B2AsP [P-4m2, tetragonal] was studied in G0W0 with spin-orbit coupling, where its theoretical band gap equals 1.96 eV. MnCaF4 [I41/a, tetragonal] was studied in r2SCAN meta-GGA, where its theoretical band gap equals 4.17 eV. The (110) surface of MgHgZnP2 [I41/acd] was studied in r2SCAN meta-GGA, where its surface formation energy equals 0.55 J/m2. rhombohedral BS was studied in TASK, where its theoretical band gap equals 2.63 eV. Experiment gives it an optical gap of 3.1 eV (rhombohedral (r-BS), powder, absorption onset at 400 nm, p-type, UV-vis absorption).